Simulation summary

With PBE0-D3(BJ), we obtain for gaseous Ti(NiPr2)4 a shortest Ti-N bond length (center to ligand) of 1.928 Å, a longest Ti–N distance from central atom to ligand of 1.939 Å, an intrinsic atomic orbital charge on the central Ti of 1.33 e and a Q$_{Bader}$ of the central Ti of 2.12 e. Calculations on gaseous Ti(NH2)2(NMe2)2⁻ (doublet, anion of: diamidobis(dimethylamido)titanium) with ωB97X-D3(BJ) yield a shortest Ti–N bond length (central atom to ligand) of 1.996 Å, a longest center-to-ligand Ti–N distance of 2.004 Å, a minimum bond angle θ(N–Ti–N) of 105 deg and a largest ∠N–Ti–N of 115 deg.